First-principles data

hydroxylated monoclinic HfO2(001), with 7.6 bridging OH per nm², N atom (in C11H24HfN3; bonded to 2 C and Hf, and to Hf of the surface) of reacted HfCp(NMe2)3 (turned into C11H24HfN3 (with H from the slab, on Hf and O)), coverage 0.95 per nm² | r2SCAN+rVV10 (remark: other products may be lower) | minimum N–C bond length 1.47 Å | longest N–C bond 1.48 Å | bond length d(N-Hf) 2.16 Å | bond length between adsorbate N and surface Hf 2.48 Å | Δz above the uppermost heavy atom of the adsorbate-free surface 1.3 Å